harmonic transition-state theory on optB88-vdW//rev-vdW-DF2 run on the reaction Al(N(CH3)2)(CH3)* → Al(N(CH3)2)* + CH3* on Mo(111) (remark: the same calculation in rev-vdW-DF2 missed its lab check on barriers) finished: log10 k_fwd (s⁻¹) at 200 °C = 10.1, log10 k_fwd (s⁻¹) at 300 °C = 10.8, log10 k_fwd (s⁻¹) at 400 °C = 11.3, log10(k_rev/s⁻¹) at 300 °C, per site at unit coverages = 10.0
harmonic transition-state theory on RPBE//rev-vdW-DF2 run on bond scission in adsorbed NCCN to give 2 CN* on Ru(0001) finished: log10 k_fwd (s⁻¹) at 200 °C = 4.6, log10 k_fwd (s⁻¹) at 300 °C = 6.0, log10 k_fwd (s⁻¹) at 400 °C = 7.0, log10(k_rev/s⁻¹) at 300 °C, per site at unit coverages = -2.3